Computed values

Calculations on Ga2Pd4Mg3 (P-3m1) ((0001) in-plane biaxial strain of +1.2%) with optB86b-vdW yield a density of electronic states g(E) within roughly 0.2 eV on either side of the Fermi level of 0.367 states/eV per atom.
Calculations on Cu4Ag3Rh (P2/m) ((001) in-plane biaxial strain of +2.4%) with DFT (PBEsol) yield a density of electronic states g(E) within roughly 0.2 eV on either side of the Fermi level of 0.507 states/eV per atom, a strain-induced change in total energy of 12.58 meV atom⁻¹ and an average in-plane stress (σ_xx + σ_yy)/2 (tensile > 0) of 5.627 GPa.
Calculations on TiHf2Mg2 (I4/mmm) with v2-sregTM yield a density of electronic states g(E) within roughly 0.2 eV on either side of the Fermi level of 0.729 states/eV per atom.
With revTPSS, we obtain for AuTi4AsP2 (P-6m2) a density of electronic states g(E) within roughly 0.2 eV on either side of the Fermi level of 0.816 states/eV per atom.
Calculations on cubic perovskite TaSrO3 ((110) in-plane biaxial strain of +3%) with HSE06 hybrid DFT yield a density of electronic states g(E) within roughly 0.2 eV on either side of the Fermi level of 0.197 states/eV per atom, a strain-induced change in total energy of 22.75 meV atom⁻¹ and an average in-plane stress (σ_xx + σ_yy)/2 (tensile > 0) of 8.941 GPa.
Calculations on GaCuMg4 (I422) (+2.4% equibiaxial strain in (110), other strain components zero) with r2SCAN-L yield a density of electronic states g(E) within roughly 0.2 eV on either side of the Fermi level of 0.359 states/eV per atom.
Calculations on Hf2CrMn (Fm-3m) (-2% uniaxial strain along [111]) with HSE06 hybrid DFT yield a density of electronic states g(E) within roughly 0.2 eV on either side of the Fermi level of 0.286 states/eV per atom, a degree of spin polarisation around E_F of -65.58 % and a highest spin moment of any atom of 3.196 Bohr magnetons.
With DFT (PBEsol), we obtain for Zn2CdSTe2 (C222) a density of electronic states g(E) within roughly 0.2 eV on either side of the Fermi level of 0.019 states/eV per atom, a G_H of 24.37 GPa, a Young's modulus (Voigt–Reuss–Hill average) of 64.31 GPa, a ν_VRH of 0.320, an aggregate compressional wave velocity V_P of 3.871 km/s and an aggregate shear-wave velocity V_S of 1.994 km/s.